{"compound": "boron at the Σ11 [1-10](332) symmetrical tilt grain boundary in body-centered cubic molybdenum", "system": "areal solute density 1.07 atoms/nm²", "method": "r2SCAN", "remark": "this method missed its lab check", "segregation energy from its most stable site in bulk Mo (negative if bound) (most stable site) [eV]": -2.35}